* bilayer of H-WSTe (S-W-Te from the bottom) on H-WSTe (Te-W-S from the bottom) in AbA CbC stacking, registry given bottom first, anions in caps: r²SCAN+rVV10 (remark: not checked against measurements) energy relative to AbA BaB stacking 1.11 meV per unit cell, van der Waals gap (distance between facing atomic planes) 3.025 Å, ω_shear (rigid layers) 14.4 cm-1, wavenumber of the rigid-layer breathing mode 24.3 cm-1